When gaseous SiCl3(OAc) (name: (acetato)trichlorosilane) is calculated with B2GP-PLYP-D3(BJ)//ωB97X-D3(BJ) (remark: not checked against measurements), the vertical ionization potential is 11.00 eV, the adiabatic ionization energy is 10.32 eV, the AEA is 0.47 eV and the VDE (anion) is 2.73 eV.

When gaseous C2H5I (name: iodoethane) is calculated with PBE0-D3(BJ)//ωB97X-D3(BJ), the vertical ionization potential is 9.20 eV and the adiabatic ionization energy is 9.11 eV.